- polar orthorhombic (Pca21) ZrO2 with N on 3.12% of the anion sites and F on 3.12% of the anion sites, stress-free, Zr32O60N2F2 cell, uniform polarization reversal through the tetragonal structure: HSE06 on r²SCAN+rVV10 geometries calculated Eg (at the transition state) 5.2 eV
- dimerized Ge(100)-(2×1) with one terminal Ge-H bond per dimer atom, etch step (*Ge)2(*GeH)GeH + Br(g) → (*Ge)2(*GeH)Ge• + HBr(g) (Br• taking H), simulation cell of 1.28 nm²: HSE06-D3(BJ)//r²SCAN+rVV10 (remark: not checked against measurements; the path is probably at a poor site) energy required to desorb the volatile reaction product 0.34 eV
- the reaction Ru(EtCp)(dmpd)* → Ru(EtCp)* + dmpd* on Ru(0001) precovered with 7.5 NH per nm², 1.59 nm² cell, dmpd: 2,4-dimethylpentadienyl: harmonic transition-state theory on RPBE//rev-vdW-DF2 (remark: the layer has a lower arrangement that the search missed; DFT didn't follow the whole path; may be too fast, as any rise to the separated fragments isn't counted; the reactant is unbound in this method, so this means little) log10(kf/s⁻¹) at 200 °C -17.6, log10(kf/s⁻¹) at 300 °C -12.4, log10(kf/s⁻¹) at 400 °C -8.7
- SiH2Cl on diazabutadiene-precovered (0.7 iPr-dad nm⁻²) Si-terminated CoSi2(111), 1.49 nm² cell, iPr-dad: 1,4-diisopropyl-1,4-diazabutadiene: rev-vdW-DF2 minimum adsorbate–surface Si–Co distance 2.32 Å, shortest adsorbate-surface Si-Si bond length 2.82 Å, adsorbate Si–H bond length 1.50 Å, adsorbate Si–Cl bond length 2.15 Å
- wurtzite GaN [P63mc], Zn on Ga's site next to interstitial F, charge 0, C1 symmetry, local vibrational mode: the 2nd highest of 2, mainly a stretch of Zn-F, in a phonon gap: r2SCAN meta-GGA (remark: the structure may be metastable in r2SCAN) KE(defect F)/KE(mode) 0.40, fraction of the mode's kinetic energy on one N atom 1.52 Å from the defect F atom 0.35, fraction of the mode's kinetic energy on a Zn atom 1.94 Å from the defect's F atom 0.18, angle of the mode eigenvector to the crystallographic c axis at the defect's fluorine atom 67 degrees
- amorphous oxide with a metal composition of In:Ga:Zn = 2:1:3, In atom (neighbours O at 2.08, 2.08, 2.15, 2.23 and 2.25 Å; nearest metal Ga at 2.91 Å; 2.35 Å from the defect) at an O vacancy (charge +2; the missing O was bonded to 2 In and 1 Zn; nearest metals In at 2.3 Å, In at 2.5 Å, Zn at 2.8 Å, Ga at 2.9 Å and Ga at 3.0 Å): HSE06 on r²SCAN geometries (remark: such values missed their lab check, which had only other elements; a learned potential made the glass) ¹¹⁵In quadrupole coupling C_Q (eQV_zz/h) -251 MHz, EFG asymmetry parameter η 0.33
- β-Si3N4 [P63/m, #176], Si-O pair (Si_N–O_N), charge -1, spin 1/2, on the N site with 3 Si at a mean 1.74 Å and the N site with 3 Si at a mean 1.74 Å, about C1 symmetry, nucleus: O with 2 Si at 1.59 to 1.66 Å, part of the defect, 2.54 Å from the atom with the most spin: HSE06 hybrid DFT smallest-magnitude principal value of the ¹⁷O hyperfine tensor -45.9 MHz, intermediate-magnitude principal value of the ¹⁷O hyperfine tensor -46.6 MHz, principal component of A(¹⁷O) with the largest absolute value -69.3 MHz, core spin-polarisation contribution to A_iso(¹⁷O) 5.31 MHz
- bare Ni(111) surface, ordered monolayer of the alcohol C8H18O (R-OH → RO* + ½ H2, R = octyl), 3.85 molecules/nm², 1 per cell: rev-vdW-DF2 (remark: not checked against measurements; uncertain by about 0.2 μB) change in spin moment of the ferromagnetic slab upon adsorption 0.1 μB per molecule
- first intermediate in the aqueous cleavage of the Si-Si bond of SiH-Si at a corner of a ten-atom cage cut from silicon and capped with H, as on a (111) face (a cluster model of silicon) by NH2O⁻, 3 further explicit waters, etchant at 1 mol/L, associative path; at this point: adduct: ωB97M-V/SMD//B3LYP-D4 Si-Si Wiberg bond order (bond to the leaving group) 0.93, IAO-derived charge of the silicon center 0.39 e, IAO-derived partial atomic charge on the Si being displaced 0.19 e, Si-O WBO (newly formed bond) 0.39
- gas-phase protolysis W((CH3)3CN)2(N(CH3)2)2 + HI → W((CH3)3CN)2(N(CH3)2)I + HN(CH3)2: r²SCAN-D4//ωB97X-D3(BJ) (remark: the same calculation in ωB97M-V missed its lab check on transition metals' reaction enthalpies) molar reaction enthalpy ΔrH at T = 298 K -71.7 kJ mol⁻¹
- gas-phase dissociative ionization e⁻ + AlMe(dmae) → Al(dmae)⁺ + CH3 + 2 e⁻, dmae: 2-dimethylaminoethoxo: CCSD(T)//ωB97X-D3(BJ) (remark: not checked against measurements) 0 K thermochemical limit for the reaction 8.61 eV
- a-GaZnO (Ga:Zn = 5:1), Ga atom (bonded to 4 O; 2.59 Å from the defect) at interstitial H (charge +1; as a hydroxyl; nearest metals Ga at 2.3 Å, Ga at 2.4 Å, Ga at 2.5 Å, Ga at 2.6 Å and Ga at 3.4 Å): HSE06 on r²SCAN geometries (remark: such values missed their lab check; a learned potential made the glass; includes a lasting rearrangement of the glass) ⁷¹Ga quadrupolar coupling constant C_Q 23.7 MHz
- am-Ga2O3, Ga atom (bonded to 4 O; 3.93 Å from the defect) at an O vacancy with one H 2.6 Å away (charge -1; as H on metal; the missing O was bonded to 4 Ga; the metals nearest to the vacant site are Ga at 1.5 Å, Ga at 1.8 Å, Ga at 2.3 Å, Ga at 2.3 Å and Ga at 3.3 Å): r2SCAN meta-GGA (remark: such values missed their lab check; a learned potential made the glass; metals trap two of the electrons; the sign means little, as η is near 1) ⁷¹Ga quadrupolar coupling constant C_Q -17.6 MHz, EFG asymmetry parameter η 0.91
- amorphous oxide with a metal composition of In:Ga:Zn = 1:3:6, Zn atom (bonded to 3 O; to 4 O without the defect; 2.01 Å from the defect) at an O vacancy holding one H (charge -1; as H on metal; the missing O was bonded to 1 Ga and 3 Zn; nearest metals Zn at 1.5 Å, Ga at 1.7 Å, Zn at 2.0 Å, Zn at 2.3 Å and Ga at 3.4 Å): HSE06 on r²SCAN geometries (remark: such values missed their lab check; a learned potential made the glass; metals trap two of the electrons, and in HSE06 such forms are almost never as stable as charge +1) C_Q (e²qQ/h) of ⁶⁷Zn -17.4 MHz
- 4H-SiC(000-1), with one H on each top C atom, etch step (*Si)CH3 + H(g) → *Si• + CH4(g) (H• breaking the last C-Si back bond, from the C side; once the site has reacted with 2 H2), 0.98 nm² cell: transition-state theory on r²SCAN+rVV10 (remark: this method missed its lab check on barriers; a lower path may exist; on the hexagonally stacked one of this polytype's two terraces; semilocal DFT tends to lower or remove radicals' barriers) decadic logarithm of the barrier-crossing frequency per vacant site in s⁻¹ from the gas at 1 Torr and 25 °C 2.1, decadic logarithm of the barrier-crossing frequency per vacant site in s⁻¹ from the gas at 1 Torr and 250 °C 3.5, decadic logarithm of the barrier-crossing frequency per vacant site in s⁻¹ from the gas at 1 Torr and 600 °C 4.3
- amorphous SiO2 with one OH group to six Si (modelled as Si36O75H6), reaction Si-OH + CH3OH → Si-OCH3 + H2O of one molecule with one Si-OH bond, at one 1.61 Å bond picked as typical, with the attacked Si bonded to 4 O, and the leaving O to 1 H and 1 Si at an angle of 123° to the bond: r²SCAN+rVV10 (remark: barely checked against measurements; the glass is a bond-switching model; probably about 0.2 eV too low, to judge by coupled cluster on molecules) energy of the activated complex relative to the free gas and the bare glass 0.98 eV